Calculated properties

Hf2ZrS6 (space group #148) by PBE+D3(BJ) -> computed smallest direct gap 1.469 eV